DFT results

With r2SCAN, we obtain for the (100) Bi2 Ca2 Cd1 surface (Cmc21, no. 36) (film thickness 9.5 Å) an ionization potential of 4.1 eV.
With HISS, we obtain for a (11-20) slab of Cl2 Cu1 K1 (~10 Å thick, indexed on the ordered crystal's axes, outermost K replaced by Rb) an ionization potential of 6.9 eV.